Calculated properties

| Compound | Space group | Case | Theory | Remark | Result |
|---|---|---|---|---|---|
| BAs₁₋ₓNₓ (x = 0.077) | F4̄3m | chemically disordered alloy | DFT-HSE06 | - | calculated band gap with spin-orbit coupling 1.39 eV |
| BiNi₂SnO₆ | R3 | (101̄1) surface, O termination above Ni, O and O and, on the other side, Bi termination above O | DFT-r2SCAN | - | mean surface energy 1.10 J/m²; mean tensile surface stress averaged over directions 0.1 N/m |
| Ba3Al3As5 | R-3c | C on As's site, site 36f at 0.06 0.2 0.31 | r²SCAN+rVV10 with HSE06 band edges | further charges may be stable | unpaired electrons (charge 0) 1; unpaired electrons (charge -1) 0.00 |
| laurionite (Pb(OH)Cl) | - | (101) surface, Cl termination above H | DFT-r2SCAN | - | surface energy 0.2 J/m² |
| Ag₂Mg₂SeO₆ | C2/m | (010) surface, AgMg termination above 2 O | DFT-r2SCAN | - | outer atoms move out from slab middle (Ag) -0.09 Å; outer atoms move out from slab middle (Mg) -0.17 Å |
| monoclinic Ga₂O₃ | - | copper dopant on a gallium site (Cu_Ga), 4i site at (0.34, 0, 0.19) | r²SCAN with HSE06 band edges | further charges may be stable | transition level above valence band (0/-1) 2.65 eV; transition level below conduction band (0/-1) 1.53 eV |
| Ca₄Ir₈As₇ | P2₁/m | (101̄) surface, As termination above Ir, Ca, CaIr₂As, As, Ir, Ir, As, CaIr₂As, Ca, Ir, As and CaIr | DFT-r2SCAN | - | work function 3.8 eV |
| andalusite (Al₂SiO₅) | - | boron dopant on a silicon site (B_Si) | r²SCAN with HSE06 band edges | - | zero phonon line (electron capture at charge 0) 4.59 eV; relaxation energy (electron capture at charge 0) 1.69 eV; mean phonon energy (electron capture at charge 0) 83 meV; lower bound on the Huang Rhys factor (electron capture at charge 0) 20.2; classical barrier to nonradiative capture (electron capture at charge 0) 1.25 eV; emission peak if radiative (electron capture at charge 0) 2.90 eV |